{"compound": "BaB2SnO6", "space_group": "R-3", "system": "vanadium substitutional on Sn, 1 in 4", "method": "revTPSS", "remark": "doubtful: the run may have ended in a false, metastable or unconverged electronic or spin state", "calculated largest gap near EF [eV]": 1.933, "calculated energy gap between occupied and unoccupied states [eV]": 0.000}
{"compound": "ScHCl", "space_group": "R-3m", "system": "neutral Cl vacancy (V_Cl), 24-atom cell, from the pure elements", "method": "rVV10", "formation energy [eV]": 4.36}
{"compound": "AsNbO4", "space_group": "Pc", "system": "P substituting for O (site 3 of 4), 1 in 16", "method": "DFT-HSE06", "calculated largest gap near EF [eV]": 1.712, "calculated energy gap between occupied and unoccupied states [eV]": 1.712, "total spin moment per cell [Bohr magnetons]": 1, "maximum spin magnetic moment on a single atom [Bohr magnetons]": 0.490}
{"compound": "Pt5S4Se3Te3", "space_group": "P3m1", "system": "neutral Se-on-Pt antisite (site 1 of 5), 45-atom cell", "method": "r2SCAN+D3(BJ)-ATM", "remark": "doubtful: the average over energy may be far from the value at the Fermi level itself, and can even change the other way", "D(E) averaged from about 0.4 eV below to about 0.4 eV above EF [states/eV per atom]": 0.224}
{"compound": "Bi2CdBa2", "space_group": "Cmc2_1", "method": "DFT-PBEsol", "compression modulus [GPa]": 29}
{"compound": "Cs3RbIr2Cl2Br10", "space_group": "Pmm2", "method": "DFT (LDA)", "remark": "doubtful: the smearing may have much effect on the result", "magnetization M [μB per atom]": 0.03}
{"compound": "NbCoAs", "space_group": "Pnma", "system": "(010) surface, 5.6 Å film", "method": "DFT-HSE06", "calculated band-gap energy [eV]": 0.00}
{"compound": "CdBa", "system": "thin (110)-oriented layer, about 9 Å thick, with Ca for the outermost Ba", "method": "DFT (LDA)", "electron work function [eV]": 3.28}
{"compound": "(10-10) Ni5Mn surface", "space_group": "P-62m", "system": "7.4 Å film", "method": "DFT-r2SCAN", "specific surface energy [J m-2]": 2.51}
{"compound": "ordered Sn0.125Ge0.125Si0.75", "space_group": "P3m1", "system": "neutral Ge self-interstitial (Ge_i), 32-atom cell", "method": "DFT-PBEsol", "D(E) averaged from about 0.4 eV below to about 0.4 eV above EF [states/eV per atom]": 0.265}
{"compound": "Cu3Au-type Pt3Mn", "system": "Ir substitutional on Pt (Ir_Pt), 1 in 24", "method": "DFT-r2SCAN", "cell length a [angstrom]": 3.905, "mean distance between the dopant and its 12 nearest neighbours [angstrom]": 2.745, "per-atom volume change ΔV/V0 [%]": -0.258}
{"compound": "(110) RhMnTiHf surface", "space_group": "P4mm", "system": "10.9 Å film", "method": "DFT-PBEsol", "electron work function [eV]": 4.35}
{"compound": "TiCsO6I", "space_group": "P312", "system": "neutral O self-interstitial (O_i), 27-atom cell", "method": "DFT-HSE06", "calculated largest gap near EF [eV]": 3.504, "calculated energy gap between occupied and unoccupied states [eV]": 3.504}
{"compound": "TlBr", "space_group": "P63/mmc", "system": "(11-20) surface, 11.2 Å film", "method": "sX-LDA", "remark": "doubtful: it includes the strain energy of another functional's geometry", "specific surface energy [J m-2]": 0.18}
{"compound": "KYTe2", "space_group": "R-3m", "system": "(10-10) surface, 12.8 Å film", "method": "DFT-r2SCAN", "specific surface energy [J m-2]": 0.99}
{"compound": "ordered Cd0.25Hg0.25Zn0.5Te0.5Se0.5", "space_group": "Pm", "method": "Stillinger-Weber (force field)", "cell volume per atom [A^3/atom]": 28.0}
{"compound": "UCs2S4", "space_group": "I4/mmm", "system": "Ta substitutional on U (Ta_U), 1 in 5", "method": "DFT-r2SCAN", "remark": "doubtful: the moment doesn't fit the electron count, so bands are partly filled on this k-mesh", "calculated largest gap near EF [eV]": 0.751, "calculated energy gap between occupied and unoccupied states [eV]": 0.000}
{"compound": "ScNb2Rh9", "space_group": "P4/mmm", "system": "neutral N interstitial, 48-atom cell", "method": "r2SCAN+SOC", "D(E) averaged from about 0.4 eV below to about 0.4 eV above EF [states/eV per atom]": 0.648}
{"compound": "UO2F2", "system": "H substituting for F in a sheet, 1 in 14", "method": "PBEsol+U", "CBM depth below vacuum [eV]": 5.04}
{"compound": "purple plague (AuAl2)", "system": "Ni substitutional on Au (Ni_Au), 1 in 8", "method": "vdW-DF-C09", "remark": "doubtful: it includes the strain energy of another functional's geometry", "ΔE_sub [eV]": -0.21}
{"compound": "Zn4Ag4Li", "space_group": "I4/mmm", "method": "DFT-r2SCAN", "cell length a [angstrom]": 8.231, "c-axis length [angstrom]": 4.072, "crystal density [g cm⁻³]": 8.425, "avg. NN distance rNN [angstrom]": 2.674, "average bond length from Ag to its 12 closest atoms [angstrom]": 2.820}
{"compound": "CrAuTe2", "space_group": "R-3m", "method": "optPBE-vdW", "calculated band-gap energy [eV]": 0.00}
{"compound": "ordered Hf0.5Zr0.5SeTe", "space_group": "Cm", "method": "MGGAC", "calculated band-gap energy [eV]": 0.20}
{"compound": "In4HgTe3", "space_group": "P2/c", "system": "Bi substituting for Te (site 2 of 3), 1 in 12", "method": "MS-PBEl", "remark": "doubtful: it includes the strain energy of another functional's geometry", "ΔE_sub [eV]": 0.72}